| crystal | space group | case | method | remark | result | observed |
|---|---|---|---|---|---|---|
| NbSn2S4Se2 | P3m1 | - | PBE+D3(BJ) | - | lattice constant a 3.608 Å; lattice constant c 17.57 Å | - |
| SnPtSe₄ | Imma, no. 74 | In substituting for Pt, 1 in 4 | r2SCAN | - | lattice constant a 7.476 Å; lattice constant b 7.757 Å; lattice constant c 10.76 Å; mean distance from the doped site to its 6 nearest neighbours 2.761 Å; change in volume per atom 1.487 % | - |
| rock-salt SnTe | Fm-3m | - | PBE | - | lattice constant a 6.412 Å; density 6.205 g/cm³; mean distance to the nearest neighbour 3.206 Å; shortest distance between two atoms 3.206 Å | a = 6.298 Å (cubic), density 6.45 g/cm³ (cubic) |
| In₂GaAlAs₄ | R3m, no. 160 | Si substituting for Ga, 1 in 4 | PBEsol | - | lattice constant a 4.167 Å; lattice constant c 40.75 Å; mean distance from the doped site to its 4 nearest neighbours 2.450 Å; change in volume per atom 0.290 % | - |
| Hf2ZrTiO8 | I-4 | Si substituting for Zr, 1 in 4 | PBEsol | - | lattice constant a 4.976 Å; lattice constant c 10.33 Å; mean distance from the doped site to its 4 nearest neighbours 1.692 Å; change in volume per atom -1.329 % | - |
| Bi2Sb2SeTe5 | Pm | - | PBE+D3(BJ) | - | lattice constant a 7.438 Å; lattice constant b 4.294 Å; lattice constant c 10.23 Å; density 7.207 g/cm³; mean distance to the nearest neighbour 2.969 Å; β of the conventional cell 103.7 ° | - |
| ordered In₀.₅Al₀.₅Sb | P4̄m2, no. 115 | - | PBE | - | lattice constant a 4.526 Å; lattice constant c 6.413 Å; density 4.870 g/cm³; mean distance to the nearest neighbour 2.743 Å; mean distance from In to its 4 nearest neighbours 2.838 Å | - |
| indium monotelluride | P6₃/mmc, no. 194 | under -1.2% of biaxial strain in the (0001) plane | PBE+D3(BJ) | - | lattice constant a 4.258 Å; lattice constant c 17.79 Å | - |
| Ba₂TiZrO₆ | P4/mmm, no. 123 | - | r2SCAN | - | lattice constant a 4.120 Å; lattice constant c 8.170 Å; density 6.103 g/cm³; mean distance to the nearest neighbour 2.182 Å; mean distance from Ti to its 6 nearest neighbours 2.022 Å | - |
| Au₂Pb | C2/m, no. 12 | Ag substituting for Au (6-fold site), under +2.4% of biaxial strain in the (110) plane, 1 in 24 | PBEsol | doubtful: the cells may differ in a second way, such as a distortion that only some of them made, so their differences needn't come from the stated change | lattice constant a 9.802 Å; lattice constant c 5.462 Å; mean distance from the doped site to its 6 nearest neighbours 2.855 Å; change in volume per atom -0.221 % | - |
| Hf₅SiN₈ | F4̄3m, no. 216 | Al substituting for Hf (6-fold site), 10% Al | PBEsol | - | lattice constant a 8.745 Å; mean distance from the doped site to its 6 nearest neighbours 2.125 Å; change in volume per atom -1.895 % | - |
| LiCo6P4 | P-6m2 | Te substituting for P (9-fold site), 12.5% Te | r2SCAN | - | lattice constant a 6.638 Å; lattice constant c 3.322 Å; mean distance from the doped site to its 9 nearest neighbours 2.421 Å; change in volume per atom 5.529 % | - |
| WMoS3Te | P3m1 | As substituting for Te, 1 in 4 | PBE+D3(BJ) | - | lattice constant a 3.221 Å; lattice constant c 12.33 Å; mean distance from the doped site to its 3 nearest neighbours 2.579 Å; change in volume per atom -1.687 % | - |
| Sr₂FeH₆ | Fm3̄m, no. 225 | - | r2SCAN | - | lattice constant a 7.407 Å | - |
| Mg2HgZn3S6 | P3m1 | Li substituting for Zn (site 2 of 3), 1 in 9 | PBEsol | - | lattice constant a 3.904 Å; lattice constant c 19.35 Å; mean distance from the doped site to its 4 nearest neighbours 2.410 Å; change in volume per atom -0.078 % | - |
| BAlP2 | R3m | - | PBEsol | - | lattice constant a 3.507 Å; lattice constant c 17.87 Å; density 2.610 g/cm³; mean distance to the nearest neighbour 2.078 Å; shortest distance between two atoms 1.966 Å | - |